cubic CsF₃Pb (under biaxial strain of +1% in the (001) plane) was studied in LDA, where its lowest optical phonon at the zone centre (negative if imaginary) equals -76.15 cm⁻¹.

Within LDA, AlAs₂Ga₂Sb [Imm2, orthorhombic] is found to have a lowest optical phonon at the zone centre (negative if imaginary) of 59.20 cm⁻¹.

Within RPBE, Ge₂O₆Sn [C222, orthorhombic] is found to have a lowest optical phonon at the zone centre (negative if imaginary) of -112.7 cm⁻¹.

Within rigid-ion Morse (force field), O₄SiSn [R3̄m, rhombohedral] is found to have a lowest optical phonon at the zone centre (negative if imaginary) of 13.30 cm⁻¹.